Computed values

When K2Mg3GeAs4 (space group C222) is calculated with r2SCAN+rVV10, the hole effective mass along b is 0.37 m₀, the effective hole mass parallel to a is 0.93 m₀ and the c-axis hole effective mass is 1.1 m₀.
We ran r2SCAN on NbRhO4 (space group C2/m, No. 12) and found that its hole effective mass along b is 0.26 m₀, its m* of holes at 7° from the normal to (100) is 1.8 m₀ and its valence-band hole effective mass at an angle of 7° to c is 7.6 m₀.